First-principles data

crystal & symmetry & system & method & remark & result & experiment \\
\hline
PdPtNi2Te8 & C2/m & - & PBEsol+DMFT & - & largest lasting magnetic moment of any d shell in the paramagnetic regime 0.096 Bohr magnetons; maximum equal-time d-shell moment 1.008 Bohr magnetons; mass enhancement factor 1.102 & - \\
A-La$_2$O$_3$ & - & -0.75% axial strain in the [1$\bar{1}$00] direction & r2SCAN0 & - & calculated minimum direct band gap 6.494 eV; energy relative to the unstrained structure 0.181 meV/atom; uniaxial stress (tension positive) -0.690 GPa & La2O3 (C-form, Ia-3): optical gap = 5.6 eV (film, onset of strong absorption, UV absorption edge) \\
orthorhombic AlIn$_4$N$_5$ & Imm2 & +2.4% axial strain in the [010] direction & PBEsol & - & energy relative to the unstrained structure 4.245 meV/atom; uniaxial stress (tension positive) 3.914 GPa & - \\
Mg3Pd4Al2 & P-3m1 & - & PET-MAD-S 1.6 (machine-learned potential) & - & volume per atom 15.4 Å³ per atom & - \\
monoclinic NbCrSr$_2$O$_6$ & C2/m & +3% axial strain in the [010] direction & r2SCAN+rVV10 & not the ground state & largest atomic spin magnetic moment 2.485 Bohr magnetons & - \\
orthorhombic Pt$_2$MoW & Pmmm & - & r2SCAN & - & shear sound speed (polycrystalline) 2.900 km s⁻¹; Θ$_D$ (elastic) 388.2 K & - \\
rhombohedral AlNb$_2$C & R$\bar{3}$m & (0001) in-plane biaxial strain of +1.5% & HSE06 & without LO-TO splitting & ω$_{max}$(Γ) 657 cm^-1 & - \\
MgHg3Se3Te & P3m1 & - & AM05 & - & volume per atom 30.4 Å³ per atom & - \\
RuRh3Pt4 & P4/mmm & - & PBEsol & - & volume per atom 14.5 Å³ per atom & - \\
monoclinic Pb$_5$C$_4$Ge & Cm & - & r2SCAN & - & DOS near E$_F$ (about ±0.2 eV) 0.103 states/eV per atom & - \\
rhombohedral HgZn$_3$Te$_4$ & R3m & - & HSE06 & - & calculated minimum direct band gap 1.216 eV & - \\
monoclinic SnAu$_2$Cu$_3$ & C2/m & - & PET-OMAD-S (machine-learned potential) & doubtful: the cell and its end members may not have kept one structure & excess enthalpy over a mechanical mixture of C2/m Cu$_5$Sn and C2/m Au$_5$Sn -23.39 meV/atom & - \\
orthorhombic CdAg$_2$GeSe$_2$Te$_2$ & Fmm2 & - & HSE06 & - & calculated band-gap energy 0.44 eV & - \\
CdGdPtGe2 & F222 & - & r2SCAN & - & magnetic moment 1.41 μ_B/atom & - \\
Li3AuCl4 & R3m & - & LDA & - & CBM effective mass 0.60 m0 & - \\
orthorhombic Bi$_3$Al$_5$Se$_3$ & Pmm2 & - & HSE06 & - & formation enthalpy -0.41 eV/atom & - \\
Hf2HgI2Br2 & C2/m & - & PBEsol & - & modulus of rigidity (Hill average) 10.15 GPa; modulus of elasticity (Hill average) 25.26 GPa; ν (Hill average) 0.244; isotropic aggregate V$_P$ 1.998 km s⁻¹; shear sound speed (polycrystalline) 1.162 km s⁻¹ & - \\
tetragonal ZnPdPtSc & I$\bar{4}$m2 & - & r2SCAN & - & ab-plane electron-phonon resistivity at room temperature 24.24 micro-ohm cm; c-axis resistivity due to electron-phonon scattering at room temperature 4.744 micro-ohm cm; total EPC strength λ 0.217; electron mean free path (EMFP) at room temperature 13.56 nm & - \\
tetragonal Rh$_2$MnSc & P4/mmm & - & HSE06 & - & volume per atom 15.4 Å³ per atom & - \\
Sr3CaZn2N3Cl3 & Cm & - & r2SCAN & - & static k value 11.4 & - \\
rhombohedral Y$_3$N$_2$ & R$\bar{3}$m & - & LAK & - & calculated band-gap energy 0.00 eV & - \\
tetragonal Cd$_4$BeTe$_5$ & I$\bar{4}$ & - & HSE06 & - & formation enthalpy -0.56 eV/atom & - \\
orthorhombic CuCo$_3$Ti$_4$ & Pmmm & applied [100]–[010] shear of +3% & PBEsol & - & magnetic moment 0.09 μ_B/atom & - \\
tetragonal NbGdO$_4$ & I4$_1$/amd & in the GdVO$_4$ lattice & r2SCAN & - & lowest zone-center optical phonon frequency (negative if imaginary) -92.30 cm^-1 & - \\